DFT results

S in P3221, +1% uniaxial strain along [0001] by HSE06+D3 => lattice constant a 8.012 Å, lattice constant c 4.370 Å, density 1.972 g/cm³, mean distance to the nearest neighbour 2.045 Å, shortest distance from S to its first shell of neighbours 2.044 Å, longest distance from S to its first shell of neighbours 2.049 Å; vs experiment: unstrained S (S8 molecular solid, Fddd): density 2.07 g/cm³ (298 K)